Q: What does r2SCAN+rVV10 give for a NaTaN2(10-17) slab (No. 166)?
A: The surface energy is 1.3 J/m2.